DFT results

formula  symmetry  functional  bulk modulus [GPa]
Na2Cu(C5O5)2·6H2O  P-1  r²SCAN+rVV10  31
lutetium metaphosphate  Cc  DFT (r2SCAN)  39
La3Pt7B2  R-3m  DFT (r2SCAN)  167
CuInHfTe2Se  Cmcm  r²SCAN+rVV10  41
Zr$_8$Zn  I4/mmm  DFT (r2SCAN)  91
Ba3Sr2Al5Sn  P-6m2  DFT (r2SCAN)  34
Y$_3$AgAl$_3$  C2/m  DFT (r2SCAN)  71
La$_5$GaAl$_2$  I4/mcm  DFT (r2SCAN)  42
Mg$_4$V$_2$O$_9$  P-3c1  DFT (r2SCAN)  169
tetratin triphosphide  R-3m  DFT (r2SCAN)  54
Ba$_2$Zn$_2$(PO$_4$)$_2$(TeO$_3$)  P2$_1$/c  DFT (r2SCAN)  54
La$_2$MgO$_2$Se$_2$  P-4m2  DFT (r2SCAN)  68
Ca2RhIr3Ga4  P-4m2  DFT (r2SCAN)  129
Ti$_2$WZn  P4/mmm  DFT (r2SCAN)  147
calcium magnesium silicide  P-62m  DFT (r2SCAN)  53
Hf$_3$Co$_2$Ga$_4$  P-6  DFT (r2SCAN)  149